Computed values

Ga2Ge3Ir4Zn (space group No. 18) by r2SCAN meta-GGA => net spin moment 0.00 μB/atom
AlBe2Pt (space group No. 225) by r2SCAN meta-GGA => net spin moment 0.00 μB/atom
MnSn4 (space group No. 229) by r2SCAN meta-GGA => net spin moment 0.78 μB/atom
In2GaS4 (space group Fd-3m) by r2SCAN meta-GGA => net spin moment 0.00 μB/atom
FeMn2N12Sn6Zn3 (space group No. 82) by r2SCAN meta-GGA (remark: the magnetic order is undecided) => net spin moment 0.24 μB/atom
LaMnB4 (space group Cmmm) by r2SCAN meta-GGA => net spin moment 0.00 μB/atom
CaSiTeO6 (space group P312) by r2SCAN meta-GGA => net spin moment 0.00 μB/atom
Ba2O6PbTi (space group No. 26) by r2SCAN meta-GGA => net spin moment 0.00 μB/atom